Calculated properties

layered hexagonal phase of GaN containing calcium at 4.17% and niobium at 2.08% of the cation sites, constrained to stay flat, fully relaxed, single Ga₄₅Ca₂NbN₄₈ SQS by HSE06 on r²SCAN+rVV10 geometries (remark: this method missed its lab check) => theoretical band gap Eg (counting any defect levels) 2.6 eV